Calculated properties

Calculations on NiCoZr2Sb2 (P-4m2, no. 115) with r2SCAN yield a C33 of 264.4 GPa, a C44 of 65.91 GPa, a ν_VRH of 0.269, an aggregate compressional wave velocity VP of 5.481 km/s, a polycrystalline transverse sound velocity of 3.081 km/s and a Debye temperature (elastic) of 383.7 K.

Calculations on GeBiSbTe4 (Cm, no. 8) with r2SCAN+rVV10 yield a calculated smallest valence-to-conduction band gap at the same k-point of 0.392 eV. As measured, GeBiSbTe4 (trigonal, R-3m) has a band gap of 0.2 eV.

With HSE06, we obtain for SnAl2GaIrSc3Ge (Ima2, no. 46) a calculated VBM–CBM gap of 0.00 eV.

Calculations on a sheet of ZnCl2 (+1.5% biaxial strain in its plane) with r2SCAN yield a ΔE vs. the undeformed cell of 1.708 meV atom⁻¹ and an avg. in-plane σ2D (tension > 0) of 0.949 N/m.

With HSE06, we obtain for ZnCdMgSe3 (P63mc, no. 186) (at 3 GPa) a volume of 24.8 Å3/atom.

Calculations on ScNbNi4Al2 (P-6m2) with PBEsol yield a wavenumber of the lowest-lying optical phonon at the Brillouin zone centre (negative if imaginary) of 115.2 cm-1.

With WC, we obtain for ordered AuNbSe0.5S2.5 (Cm, no. 8) a density of electronic states g(E) within roughly 0.2 eV on either side of the Fermi level of 0.054 states/eV per atom.

With PBEsol+SOC, we obtain for TiMnCoPt (Pmmm) a density of electronic states g(E) within roughly 0.2 eV on either side of the Fermi level of 0.976 states/eV per atom, a largest on-site spin moment of 2.832 μB and a largest absolute orbital contribution to an atom's magnetic moment of 0.051 μB.